Simulation summary

| compound | space group | case | functional | result | experiment |
|---|---|---|---|---|---|
| Al5Fe2Ga | No. 65 | no spin | r²SCAN | density 4.29 g/cm³; cohesive energy 3.97 eV/atom | - |
| C3Ca4 | No. 7 | - | r²SCAN | density 2.09 g/cm³; cohesive energy 4.64 eV/atom; states at Fermi level 0.36 per eV per atom | - |
| Hf2Mn3SiH3 | R3m | - | r²SCAN | density 9.63 g/cm³; energy above competing phases 68 meV/atom; cohesive energy 4.17 eV/atom; states at Fermi level 0.41 per eV per atom | - |
| Ba2CuSe3 | No. 71 | - | r²SCAN | density 5.25 g/cm³; energy above competing phases 63 meV/atom; cohesive energy 4.20 eV/atom; states at Fermi level 0.12 per eV per atom | - |
| In3C2 | P321 | - | r²SCAN | density 5.84 g/cm³; cohesive energy 4.44 eV/atom; states at Fermi level 0.32 per eV per atom | - |
| Ba3O8P2 | No. 166 | - | r²SCAN+rVV10 | density 5.31 g/cm³; energy above competing phases -163 meV/atom; cohesive energy 6.03 eV/atom | density = 5.25 g/cm³ |
| MoNi3O6 | No. 12 | - | r²SCAN+U | density 5.50 g/cm³; energy above competing phases 95 meV/atom | - |
| O6RhSbTe | No. 4 | - | r²SCAN+rVV10 | density 6.90 g/cm³; energy above competing phases 35 meV/atom; cohesive energy 4.38 eV/atom | - |
| Al2NbTi2 | No. 65 | - | r²SCAN | density 4.87 g/cm³; energy above competing phases 70 meV/atom; cohesive energy 4.93 eV/atom; states at Fermi level 0.66 per eV per atom | - |
| Mn2C | Pnnm | - | GGA-PBEsol | density 7.41 g/cm³; energy above competing phases 84 meV/atom; states at Fermi level 1.12 per eV per atom | - |
| MnO3V-I | - | - | r²SCAN+U | density 4.82 g/cm³; energy above competing phases 11 meV/atom | - |
| LiHgPb2 | P4mm | - | r²SCAN | density 10.46 g/cm³; energy above competing phases 8 meV/atom; cohesive energy 2.10 eV/atom; states at Fermi level 0.40 per eV per atom | - |
| Fe2Mn2O9Tc2 | No. 165 | - | r²SCAN | density 5.84 g/cm³; energy above competing phases 30 meV/atom; cohesive energy 5.33 eV/atom | - |
| CaNF | P-1 | - | r²SCAN | density 2.94 g/cm³; energy above competing phases 90 meV/atom; cohesive energy 4.94 eV/atom | - |
| Ag2HfGeO5 | P4/nmm | - | r²SCAN | density 7.12 g/cm³; energy above competing phases 124 meV/atom; cohesive energy 5.16 eV/atom | - |
| Mn5PtAs2 | P4/nmm | - | r²SCAN+rVV10 | density 8.33 g/cm³; energy above competing phases 17 meV/atom; cohesive energy 4.15 eV/atom; states at Fermi level 0.34 per eV per atom | - |
| RhTiS3 | P1 | - | r²SCAN+rVV10 | density 4.89 g/cm³; energy above competing phases 42 meV/atom; cohesive energy 5.12 eV/atom; states at Fermi level 0.41 per eV per atom | - |
| GdIrO3 | No. 62 | - | r²SCAN | density 11.32 g/cm³; energy above competing phases 155 meV/atom; cohesive energy 6.09 eV/atom | - |
| CdCr3S4 | Pmn21 | - | r²SCAN | density 4.13 g/cm³; energy above competing phases 193 meV/atom; cohesive energy 3.62 eV/atom | - |
| HfRu2Se6 | No. 58 | - | r²SCAN+rVV10 | density 7.59 g/cm³; energy above competing phases 291 meV/atom; cohesive energy 4.62 eV/atom; states at Fermi level 0.30 per eV per atom | - |
| RhSbSe | No. 31 | no spin | r²SCAN+rVV10 | density 8.18 g/cm³; cohesive energy 4.40 eV/atom; states at Fermi level 0.06 per eV per atom | RhSbSe (pyrite type, P213): density = 8.56 g/cm³ (298 K, ordered, X-ray density) |
| BeCo6Si12 | No. 8 | - | r²SCAN | density 5.00 g/cm³; energy above competing phases 105 meV/atom; cohesive energy 4.92 eV/atom; states at Fermi level 0.27 per eV per atom | - |
| Ba3HfSe5 | No. 62 | - | r²SCAN | density 5.33 g/cm³; energy above competing phases 78 meV/atom; cohesive energy 4.86 eV/atom | - |
| K2ThSb2 | Ibam | no spin | r²SCAN+rVV10 | density 4.03 g/cm³; cohesive energy 3.33 eV/atom | - |